pristine Mo(110), surface Mo atom (bonded to 10 Mo, and to S of the adsorbate; level with the adsorbate-free surface's top heavy atom; one of 2 alike) beside reacted SO2 (split into 2 × O (on Mo) and S (on Mo)), θ = 0.89 nm⁻² | r2SCAN ΔSCF on r2SCAN+rVV10 geometries (remark: other products may be lower) | Mo 3d5/2 binding energy (referenced to the Fermi level, calibrated to one measured line): 227.83 eV | EB(Mo 3d5/2) − EB(substrate Mo 3d5/2): -0.07 eV | initial-state component of the Mo 3d5/2 binding energy shift with respect to the substrate line: 0.02 eV | final-state (screening) contribution to the Mo 3d5/2 binding energy shift from the substrate line: -0.09 eV